DFT results

DFT-PBEsol run on tetragonal ScZr3Cu4 (No. 123), (110)-oriented surface, thickness t = 4.5 Å finished: surface energy = 1.67 J/m²
HISS run on monoclinic CaTi2WO8 (No. 12) finished: theoretical smallest direct gap = 4.430 eV, hole mass (harmonic mean over directions) = 1.906 m_e
MEAM (force field) run on monoclinic MnFe2Ni3 (No. 12) finished: lowest optical phonon at the zone centre (negative if imaginary) = 130.5 cm⁻¹
r²SCAN+SOC run on tetragonal SrMgAg5 (No. 119), (100)-oriented surface, thickness t = 3.6 Å (remark: doubtful: it includes the strain energy of another functional's geometry) finished: surface energy = 0.95 J/m²
HISS run on MgRuGa, (110) film, about 14 Å thick finished: theoretical band gap = 0.00 eV
DFT (r2SCAN) run on monoclinic ordered Al0.125In0.375Ga0.5P0.75Sb0.25 (No. 6) finished: energy of mixing from In2Ga2P3Sb and Al2Ga2P3Sb in the R3m structure = 1.681 meV/atom
optPBE-vdW run on rhombohedral VTiCN (No. 160), P(N) (next to 6 Ti), 1 out of 8 finished: density of states within about 0.4 eV of the Fermi level = 0.521 states/eV per atom
DFT-PBEsol run on monoclinic Li2MgIrO4 (No. 10), neutral v(Li) (site 2 of 2), 32 atoms per supercell (remark: doubtful: two programs disagree under PBEsol) finished: net spin moment of the cell = 3.376 μB
DFT (r2SCAN) run on orthorhombic Ti2Mo2CN (No. 44), (010)-oriented surface, thickness t = 4.2 Å finished: work function = 3.76 eV
DFT-PBEsol run on hexagonal ZrCuAl (No. 189), (10-10)-oriented surface, thickness t = 17.0 Å finished: work function = 3.64 eV
r²SCAN+SOC run on Hf2ZrCN2 (Immm), (001) surface, 9.7 Å film finished: work function = 2.89 eV
HSE12s run on monoclinic LaSeO3F (No. 11), (010)-oriented surface, thickness t = 7.4 Å (remark: doubtful: it includes the strain energy of another functional's geometry) finished: surface energy = 0.36 J/m²